- pristine Si(001)(2×1), gain peak (mostly the symmetric Ge-H stretch of GeH3 bonded to Ge) in the infrared difference spectrum (after less before, reacting groups only, field normal to the surface, 20 cm-1 line width) of the step GeH4(g) → GeH3* + H* (at neighbouring atoms of two dimers in one row (bare Si and bare Ge)), 2.4 nm² cell: r2SCAN+rVV10 (remark: not checked against measurements; this method's intensities are noisy on Si and Ge, and weak ones by twofold or more; the product may have lower forms) height-matched single-line IR intensity gained per simulation cell 37 km/mol
- SiO$_2$ (amorphous, surface OH: 4.1 nm⁻²), gain peak (mostly the O-H stretch of OH bonded to Si) in the infrared difference spectrum (after less before, reacting groups only, field normal to the surface, 20 cm-1 line width) of the step O-H* + O-HfCl3* → (O)2HfCl2* + HCl (earlier: HfCl4 binds at O-H and loses Cl as HCl), 1.5 nm² cell: r2SCAN+rVV10 (remark: not checked against measurements; one small patch, and a learned potential made the glass; the product may have lower forms) height-matched single-line IR intensity gained per simulation cell 33 km/mol